Computed values

[DFT-r2SCAN] InGaZnO4 in a low-density amorphous state at 4.75 g/cm³, O atom (bonded to 1 Ga and 2 Zn; 2.85 Å from the defect) at an O vacancy holding one H (charge -1; as H on metal; the missing O was bonded to 1 In, 1 Ga and 1 Zn; nearest metals Zn at 1.6 Å, Ga at 2.0 Å, In at 2.5 Å, Ga at 3.2 Å and Zn at 3.7 Å) (remark: such values missed their lab check; a learned potential made the glass; metals trap two of the electrons, and in HSE06 such forms are almost never as stable as charge +1): quadrupole coupling C_Q of ¹⁷O = 4.21 MHz, field-gradient asymmetry η = 0.83
[LAK on r2SCAN geometries] amorphous In-Ga-Zn-O (In:Ga:Zn = 1:2:1), O atom (bonded to 1 In, 1 Ga and 1 Zn; to 1 In and 2 Ga without the defect; 3.03 Å from the defect) at interstitial H (charge -1; as H on metal; nearest metals Zn at 1.5 Å, Ga at 2.1 Å, In at 3.3 Å, Zn at 3.4 Å and Ga at 3.5 Å) (remark: such values missed their lab check; a learned potential made the glass; usually not the lowest form at this charge; includes a lasting rearrangement of the glass): quadrupole coupling C_Q of ¹⁷O = -3.69 MHz
[HSE06 on r2SCAN geometries] amorphous In-Ga-Zn-O (In:Ga:Zn = 3:1:2), O atom (bonded to 3 In and 1 Zn at 2.12 to 2.29 Å), defect-free, melt-quenched sample 6 (remark: such values missed their lab check; a learned potential made the glass): quadrupole coupling C_Q of ¹⁷O = 4.17 MHz
[DFT-r2SCAN] amorphous In-Ga-Zn-O (In:Ga:Zn = 2:1:1), O atom (bonded to 2 In and 2 Zn at 1.97 to 2.24 Å), defect-free, melt-quenched sample 5 (remark: such values missed their lab check; a learned potential made the glass): quadrupole coupling C_Q of ¹⁷O = -2.04 MHz, field-gradient asymmetry η = 0.45
[DFT-r2SCAN] amorphous In-Ga-Zn-O (In:Ga:Zn = 5:1:3), O atom (bonded to 4 In; 3.45 Å from the defect) at interstitial H (charge +1; as a hydroxyl; nearest metals Zn at 2.4 Å, In at 2.5 Å, In at 2.8 Å, In at 3.0 Å and In at 3.1 Å) (remark: such values missed their lab check; a learned potential made the glass; the sign means little, as η is near 1): quadrupole coupling C_Q of ¹⁷O = 2.27 MHz, field-gradient asymmetry η = 1
[HSE06 on r2SCAN geometries] indium gallium oxide (amorphous, 3 In per 1 Ga), O atom (bonded to 2 In and 1 Ga; 4.00 Å from the defect) at an O vacancy (charge 0; the missing O was bonded to 3 In and 1 Ga; nearest metals Ga at 1.5 Å, In at 1.8 Å, In at 2.4 Å, In at 3.3 Å and Ga at 3.3 Å) (remark: such values missed their lab check; a learned potential made the glass): quadrupole coupling C_Q of ¹⁷O = 4.77 MHz
[LAK on r2SCAN geometries] amorphous In2O3, O atom (bonded to 3 In; 3.15 Å from the defect) at interstitial H (charge +1; as a hydroxyl; nearest metals In at 2.4 Å, In at 2.4 Å, In at 2.8 Å, In at 2.9 Å and In at 3.3 Å) (remark: such values missed their lab check; a learned potential made the glass): quadrupole coupling C_Q of ¹⁷O = 5.05 MHz
[HSE06 on r2SCAN geometries] amorphous-phase Ga2O3, O atom (bonded to 3 Ga; 2.56 Å from the defect) at an O vacancy holding one H (charge +1; as H on metal; the missing O was bonded to 3 Ga; nearest metals Ga at 1.7 Å, Ga at 2.5 Å, Ga at 2.6 Å, Ga at 3.6 Å and Ga at 3.6 Å) (remark: such values missed their lab check; a learned potential made the glass; includes a lasting rearrangement of the glass): quadrupole coupling C_Q of ¹⁷O = 5.93 MHz
[LAK on r2SCAN geometries] gallium zinc oxide (amorphous, 5 Ga per 1 Zn), O atom (bonded to 2 Ga and 1 Zn; 3.32 Å from the defect) (the higher in coupling of 2 such) at an O vacancy holding one H (charge -1; as H on metal; the missing O was bonded to 3 Ga; nearest metals Ga at 1.3 Å, Ga at 2.0 Å, Ga at 2.4 Å, Ga at 3.0 Å and Ga at 3.5 Å) (remark: such values missed their lab check; a learned potential made the glass; metals trap two of the electrons, and in HSE06 such forms are almost never as stable as charge +1): quadrupole coupling C_Q of ¹⁷O = 5.08 MHz
[HSE06 on r2SCAN geometries] amorphous In-Ga-Zn-O (In:Ga:Zn = 1:1:4), O atom (bonded to 1 In and 2 Zn; to 2 In and 2 Zn without the defect; 3.30 Å from the defect) at an O vacancy holding one H (charge +1; as H on metal; the missing O was bonded to 1 In, 1 Ga and 1 Zn; nearest metals In at 1.8 Å, Zn at 2.5 Å, Ga at 2.6 Å, In at 3.2 Å and Zn at 3.4 Å) (remark: such values missed their lab check; a learned potential made the glass): quadrupole coupling C_Q of ¹⁷O = 4.71 MHz
[DFT-r2SCAN] amorphous In-Ga-Zn-O (In:Ga:Zn = 2:2:1), O atom (bonded to 2 In and 1 Ga at 1.85 to 2.19 Å), defect-free, melt-quenched sample 2 (remark: such values missed their lab check; a learned potential made the glass): quadrupole coupling C_Q of ¹⁷O = 3.14 MHz, field-gradient asymmetry η = 0.63
[DFT-r2SCAN] amorphous In-Ga-Zn-O (In:Ga:Zn = 1:1:2), O atom (bonded to 2 In and 1 Zn; 3.00 Å from the defect) at an O vacancy holding one H (charge -1; as H on metal; the missing O was bonded to 1 In and 2 Zn; nearest metals Zn at 1.6 Å, Zn at 1.9 Å, In at 2.0 Å, Zn at 3.0 Å and Zn at 3.1 Å) (remark: such values missed their lab check; a learned potential made the glass; it may ionize in a larger cell; metals trap two of the electrons, and in HSE06 such forms are almost never as stable as charge +1): quadrupole coupling C_Q of ¹⁷O = 4.91 MHz, field-gradient asymmetry η = 0.26
[HSE06 on r2SCAN geometries] amorphous In-Ga-Zn-O (In:Ga:Zn = 4:2:3), O atom (bonded to 3 In and 1 Zn; 2.70 Å from the defect) at interstitial H (charge +1; as a hydroxyl; nearest metals Zn at 2.4 Å, In at 2.5 Å, Zn at 2.5 Å, In at 2.6 Å and In at 2.6 Å) (remark: such values missed their lab check; a learned potential made the glass): quadrupole coupling C_Q of ¹⁷O = 2.41 MHz
[r2SCAN with semicore states] amorphous In-Ga-Zn-O (In:Ga:Zn = 3:1:1), O atom (bonded to 3 In and 1 Ga at 1.87 to 2.36 Å), defect-free, melt-quenched sample 3 (remark: such values missed their lab check; a learned potential made the glass): quadrupole coupling C_Q of ¹⁷O = 3.66 MHz
[LAK on r2SCAN geometries] amorphous In-Ga-Zn-O (In:Ga:Zn = 2:1:2), O atom (bonded to 1 In, 1 Ga and 1 Zn; 3.47 Å from the defect) at an O vacancy (charge +2; the missing O was bonded to 2 In, 1 Ga and 1 Zn; nearest metals Zn at 2.0 Å, Ga at 2.4 Å, In at 2.4 Å, In at 2.4 Å and Zn at 3.2 Å) (remark: such values missed their lab check; a learned potential made the glass; includes a lasting rearrangement of the glass): quadrupole coupling C_Q of ¹⁷O = 4.16 MHz
[HSE06 on r2SCAN geometries] amorphous In-Ga-Zn-O (In:Ga:Zn = 1:3:2), O atom (bonded to 2 Ga at 1.80 to 1.82 Å), defect-free, melt-quenched sample 7 (remark: such values missed their lab check; a learned potential made the glass): quadrupole coupling C_Q of ¹⁷O = 6.10 MHz
[LAK on r2SCAN geometries] amorphous In-Ga-Zn-O (In:Ga:Zn = 10:1:1), O atom (bonded to 2 In, 1 Ga and 1 Zn; 2.44 Å from the defect) at interstitial H (charge -1; as H on metal; nearest metals Zn at 1.8 Å, In at 2.0 Å, In at 2.1 Å, Zn at 3.2 Å and In at 3.3 Å) (remark: such values missed their lab check; a learned potential made the glass; usually not the lowest form at this charge; the sign means little, as η is near 1): quadrupole coupling C_Q of ¹⁷O = -2.22 MHz
[HSE06 on r2SCAN geometries] amorphous In-Zn oxide (In:Zn = 2:1), O atom (bonded to 2 In and 1 Zn; to 3 In and 1 Zn without the defect; 3.06 Å from the defect) at interstitial H (charge -1; as a hydroxyl; nearest metals Zn at 2.5 Å, Zn at 2.6 Å, In at 2.6 Å, In at 2.6 Å and In at 2.8 Å) (remark: such values missed their lab check; a learned potential made the glass; it may ionize in a larger cell; metals trap two of the electrons, and in HSE06 such forms are almost never as stable as charge +1; includes a lasting rearrangement of the glass): quadrupole coupling C_Q of ¹⁷O = 2.79 MHz
[HSE06 on r2SCAN geometries] indium gallium oxide (amorphous, 2 In per 1 Ga), O atom (bonded to 2 In and 1 Ga at 1.83 to 2.15 Å), defect-free, melt-quenched sample 1 (remark: such values missed their lab check; a learned potential made the glass): quadrupole coupling C_Q of ¹⁷O = 5.47 MHz
[DFT-r2SCAN] gallium zinc oxide (amorphous, 1 Ga per 5 Zn), O atom (bonded to 4 Zn; 3.34 Å from the defect) at an O vacancy holding one H (charge +1; as H on metal; the missing O was bonded to 4 Zn; nearest metals Zn at 1.8 Å, Zn at 1.9 Å, Zn at 1.9 Å, Zn at 2.7 Å and Ga at 3.8 Å) (remark: such values missed their lab check; a learned potential made the glass; the sign means little, as η is near 1): quadrupole coupling C_Q of ¹⁷O = 2.00 MHz, field-gradient asymmetry η = 0.95
[DFT-r2SCAN] indium zinc oxide (amorphous, 5 In per 1 Zn), O atom (bonded to 3 In and 1 Zn; 3.29 Å from the defect) at an O vacancy (charge +2; the missing O was bonded to 4 In; nearest metals In at 2.1 Å, In at 2.2 Å, In at 2.3 Å, In at 2.3 Å and In at 3.4 Å) (remark: such values missed their lab check; a learned potential made the glass; includes a lasting rearrangement of the glass; the sign means little, as η is near 1): quadrupole coupling C_Q of ¹⁷O = -0.87 MHz, field-gradient asymmetry η = 0.93
[DFT-r2SCAN] indium zinc oxide (amorphous, 1 In per 3 Zn), O atom (bonded to 1 In and 3 Zn; 3.91 Å from the defect) at interstitial H (charge -1; as H on metal; nearest metals Zn at 1.8 Å, Zn at 1.9 Å, In at 2.1 Å, Zn at 2.9 Å and Zn at 3.0 Å) (remark: such values missed their lab check; a learned potential made the glass; usually not the lowest form at this charge): quadrupole coupling C_Q of ¹⁷O = 3.49 MHz, field-gradient asymmetry η = 0.82